HSE06@PBE gives a 2D slab of trigonal MoSeTe (space group P-3m1) (layer count 2) a calculated Eg^dir of 1.806 eV.